1. Zr$_{2}$Te$_{3}$F$_{2}$ (P$\bar{6}$m2): r²SCAN+rVV10 net magnetization 0.00 μ_B/atom
2. Zn$_{2}$SnO$_{3}$(CO$_{3}$) (P2/m): r²SCAN+rVV10 net magnetization 0.00 μ_B/atom